Computed values

[PBE+D3(BJ)] trigonal GaIn3S4 (P3m1): directionally averaged hole effective mass (harmonic mean) = 0.292 m_e
[DFT-r2SCAN] monoclinic PtNiFe2B4 (Pm): average DOS within approximately ±0.2 eV of the Fermi level = 0.332 states/eV per atom, spin polarization around the Fermi energy = -7.30 %, highest spin magnetic moment among all atomic sites = 2.243 μB